DFT results

Crystal; Space group; Theory; Shear modulus [GPa]; Young's modulus [GPa]; Poisson ratio; Density [g/cm³]; Hydrostatic bulk modulus [GPa]; Universal anisotropy index
Ti5NiGa4; P4/mmm; DFT-r2SCAN; 72.8; 184; 0.27; 6.38; 131; 0.62
Na4AuTl; Fmmm; DFT-r2SCAN; 7.6; 20.4; 0.34; 5.19; 20.4; 4.9